When In₃₅.₂Si₂.₄Zn₂.₄O₆₀ glass is calculated with r²SCAN+rVV10 (remark: a learned potential made the glass), the ρ is 6.58 g/cm3.

When Si–Al–Y–O–N glass (17.1 at.% Si, 12.9 at.% Al, 8 at.% Y, 54.5 at.% O and 7.4 at.% N) is calculated with a learned potential, the ρ is 3.234 g/cm3, the total atomic number density is 77.386 atoms/nm³ and the mean coordination number (CN) of cations is 4.624.

We ran a learned potential on amorphous Al63Si21Sc16 oxide and found that its ρ is 2.910 g/cm3, its total atomic number density is 81.855 atoms/nm³ and its mean coordination number (CN) of cations is 4.552.

When amorphous Al35Si27Hf23Zr15 oxide is calculated with r²SCAN+rVV10 (remark: a learned potential made the glass), the ρ is 4.853 g/cm3, the Young's modulus is 119.466 GPa, the cation coordination number (mean) is 5.024, the mean bond length is 1.909 Å and the formation energy E_f is -3.315 eV atom⁻¹.